DFT results

gas-phase reaction SnH3Cl → SnH2 + HCl by PBE0-D3(BJ) → imaginary frequency of the transition state (absolute value) 979 cm-1, r‡(Sn···H), breaking 1.821 Å, r‡(Sn···Cl), breaking 2.668 Å, transition-state Cl-H bond length (bond being formed) 1.654 Å
the gas-phase reaction GaH2(vinyl) → GaH3 + C2H2 by PBE0-D3(BJ) → imaginary frequency of the transition state (absolute value) 789 cm-1, r‡(C···H), breaking 1.805 Å, r‡(Ga···C), breaking 2.153 Å, transition-state Ga-H bond length (bond being formed) 1.636 Å
gas-phase reaction Ir(hfac)(C2H4)2 + H2 → IrH(C2H4)2 + Hhfac, hfac: hexafluoroacetylacetonato by PBE0-D3(BJ) → imaginary frequency of the transition state (absolute value) 858 cm-1, R(H-H) at the transition state, bond breaking 1.032 Å, r‡(Ir···O), breaking 3.077 Å, transition-state O-H bond length (bond being formed) 1.288 Å, transition-state Ir-H bond length (bond being formed) 1.672 Å
gas-phase reaction W(OEt)5 → W(OH)(OEt)4 + C2H4 by ωB97M-V → imaginary frequency of the transition state (absolute value) 1062 cm-1, r‡(C···H), breaking 1.233 Å, r‡(O···C), breaking 2.231 Å, transition-state O-H bond length (bond being formed) 1.585 Å
the gas-phase reaction BEt3 → BHEt2 + C2H4 by ωB97M-V → imaginary frequency of the transition state (absolute value) 277 cm-1, r‡(C···H), breaking 1.842 Å, r‡(B···C), breaking 1.832 Å, transition-state B-H bond length (bond being formed) 1.236 Å
gas-phase reaction TiCp(NMe2)3 + HF → TiF(NMe2)3 + CpH by PBE0-D3(BJ) → imaginary frequency of the transition state (absolute value) 800 cm-1, r‡(F···H), breaking 1.169 Å, r‡(Ti···C), breaking 3.548 Å, transition-state C-H bond length (bond being formed) 1.394 Å, transition-state Ti-F bond length (bond being formed) 2.041 Å
the gas-phase reaction Si(OMe)3(OEt) → Si(OH)(OMe)3 + C2H4 by PBE0-D3(BJ) → imaginary frequency of the transition state (absolute value) 1745 cm-1, r‡(C···H), breaking 1.309 Å, r‡(O···C), breaking 2.020 Å, transition-state O-H bond length (bond being formed) 1.375 Å
gas-phase reaction WCp2H2 + HF → WCpH2F + CpH by PBE0-D3(BJ) → imaginary frequency of the transition state (absolute value) 769 cm-1, r‡(F···H), breaking 1.367 Å, r‡(W···C), breaking 2.381 Å, transition-state C-H bond length (bond being formed) 1.236 Å, transition-state W-F bond length (bond being formed) 2.584 Å
gas-phase reaction WHBr4 → WBr3 + HBr by PBE0-D3(BJ) → imaginary frequency of the transition state (absolute value) 503 cm-1, r‡(W···H), breaking 2.616 Å, r‡(W···Br), breaking 2.841 Å, transition-state Br-H bond length (bond being formed) 1.441 Å
gas-phase reaction Te(OEt)2 → Te(OH)(OEt) + C2H4 by PBE0-D3(BJ) → imaginary frequency of the transition state (absolute value) 1683 cm-1, r‡(C···H), breaking 1.393 Å, r‡(O···C), breaking 1.909 Å, transition-state O-H bond length (bond being formed) 1.248 Å
gas-phase reaction AsEt3 + NH3 → AsEt2(NH2) + C2H6 by PBE0-D3(BJ) → imaginary frequency of the transition state (absolute value) 453 cm-1, r‡(N···H), breaking 1.084 Å, r‡(As···C), breaking 2.626 Å, transition-state C-H bond length (bond being formed) 1.774 Å, transition-state As-N bond length (bond being formed) 2.045 Å
gas-phase reaction AlMe2(NEtMe) → AlMe2(NHMe) + C2H4 by ωB97M-V → imaginary frequency of the transition state (absolute value) 881 cm-1, r‡(C···H), breaking 1.740 Å, r‡(N···C), breaking 1.562 Å, transition-state N-H bond length (bond being formed) 1.136 Å
the gas-phase reaction Rh(MeCp)(CO)2 + NH3 → Rh(NH2)(CO)2 + MeCpH by PBE0-D3(BJ) → imaginary frequency of the transition state (absolute value) 413 cm-1, r‡(N···H), breaking 1.596 Å, r‡(Rh···C), breaking 3.220 Å, transition-state C-H bond length (bond being formed) 1.199 Å, transition-state Rh-N bond length (bond being formed) 2.055 Å
gas-phase reaction MoCl4(PMe3)2 + SiH4 → MoHCl3(PMe3)2 + SiH3Cl by PBE0-D3(BJ) → imaginary frequency of the transition state (absolute value) 142 cm-1, r‡(Si···H), breaking 1.574 Å, r‡(Mo···Cl), breaking 3.245 Å, transition-state Mo-H bond length (bond being formed) 1.855 Å, transition-state Cl-Si bond length (bond being formed) 2.735 Å
gas-phase reaction SiCl3CH2CHCH2 → CH2CHCH2Cl + SiCl2 by PBE0-D3(BJ) → imaginary frequency of the transition state (magnitude) 317 cm-1, d(Si–Cl) at the transition state for the bond being cleaved 2.39 Å, d(Si–C) at the transition state for the bond being cleaved 3.287 Å, forming C-Cl bond distance at the TS 2.033 Å
the gas-phase reaction Al(N(CH3)2)2Cp → Al(CH3NCH2)Cp + HN(CH3)2 by PBE0-D3(BJ) → imaginary frequency of the transition state (magnitude) 1263 cm-1, d(C–H) at the transition state for the bond being cleaved 1.555 Å, d(Al–N) at the transition state for the bond being cleaved 1.943 Å, forming N-H bond distance at the TS 1.232 Å
the gas-phase reaction P(NiPr2)3 → PH(NiPr2)2 + iPrN=CMe2 by PBE0-D3(BJ) → imaginary frequency of the transition state (absolute value) 832 cm-1, r‡(C···H), breaking 1.237 Å, r‡(P···N), breaking 2.322 Å, transition-state P-H bond length (bond being formed) 1.798 Å
gas-phase reaction AsH2Cl → AsH + HCl by PBE0-D3(BJ) → imaginary frequency of the transition state (absolute value) 544 cm-1, r‡(As···H), breaking 1.881 Å, r‡(As···Cl), breaking 2.747 Å, transition-state Cl-H bond length (bond being formed) 1.414 Å
gas-phase reaction VBr4 + H2O → VBr3(OH) + HBr by PBE0-D3(BJ) → imaginary frequency of the transition state (absolute value) 761 cm-1, r‡(O···H), breaking 1.306 Å, r‡(V···Br), breaking 2.917 Å, transition-state Br-H bond length (bond being formed) 1.598 Å, transition-state V-O bond length (bond being formed) 1.842 Å
gas-phase reaction Sn(OEt)4 + H2S → Sn(OEt)3(SH) + EtOH by PBE0-D3(BJ) → imaginary frequency of the transition state (absolute value) 667 cm-1, r‡(S···H), breaking 1.519 Å, r‡(Sn···O), breaking 2.045 Å, transition-state O-H bond length (bond being formed) 1.356 Å, transition-state Sn-S bond length (bond being formed) 2.736 Å
gas-phase reaction LaMe3 + H2O → LaMe2(OH) + CH4 by PBE0-D3(BJ) → imaginary frequency of the transition state (absolute value) 308 cm-1, r‡(O···H), breaking 1.088 Å, r‡(La···C), breaking 2.591 Å, transition-state C-H bond length (bond being formed) 1.648 Å, transition-state La-O bond length (bond being formed) 2.469 Å
the gas-phase reaction Mo(EtCp)(CO)2(NO) + NH3 → Mo(NH2)(CO)2(NO) + EtCpH by PBE0-D3(BJ) → imaginary frequency of the transition state (absolute value) 548 cm-1, r‡(N···H), breaking 1.575 Å, r‡(Mo···C), breaking 3.112 Å, transition-state C-H bond length (bond being formed) 1.200 Å, transition-state Mo-N bond length (bond being formed) 2.172 Å
gas-phase reaction V(NHtBu)4 → V(NH2)(NHtBu)3 + Me2C=CH2 by PBE0-D3(BJ) → imaginary frequency of the transition state (absolute value) 912 cm-1, r‡(C···H), breaking 1.724 Å, r‡(N···C), breaking 1.562 Å, transition-state N-H bond length (bond being formed) 1.130 Å
the gas-phase reaction SiH3(NsBu2) + HF → SiH2F(NsBu2) + H2 by PBE0-D3(BJ) → imaginary frequency of the transition state (absolute value) 961 cm-1, r‡(F···H), breaking 1.246 Å, r‡(Si···H), breaking 1.732 Å, H···H separation in the TS geometry for the nascent bond 0.934 Å, transition-state Si-F bond length (bond being formed) 1.996 Å